At the r2SCAN ΔSCF on r2SCAN+rVV10 geometries level, a surface O atom (bonded to Si, and to Nb of the adsorbate; level with the adsorbate-free surface's top heavy atom; one of 2 alike) beside the adsorbed product of the step O-H* + O-NbCl4* → (O)2NbCl3* + HCl (earlier: NbCl5 binds at O-H and loses Cl as HCl) on amorphous SiO2 with 4.1 OH per nm² (coverage 0.69 per nm²) (remark: its lab check passed, but had no case like this; one small patch, and a learned potential made the glass; the surface is metastable, as it has a lower form; the product may have lower forms) shows a BE(O 1s) relative to E_vac of the surface prior to adsorption (single-line experimental calibration) of 537.52 eV, a ΔE_B(O 1s) relative to the substrate line of -0.69 eV, an initial-state contribution to the O 1s core-level shift relative to the substrate peak of 0.23 eV and a ΔBE_final(O 1s) vs. substrate peak of -0.92 eV.
At the HSE06 ΔSCF on r2SCAN+rVV10 geometries level, a surface O atom (bonded to 2 Hf, and to C of the adsorbate; level with the adsorbate-free surface's top heavy atom) beside intact adsorbed acetone on clean m-HfO2(-111) (coverage 0.76 per nm²) (remark: its lab check passed, but had no case like this; a bond of the surface opens) shows a BE(O 1s) relative to E_vac of the surface prior to adsorption (single-line experimental calibration) of 536.53 eV and a ΔE_B(O 1s) relative to the substrate line of 1.05 eV.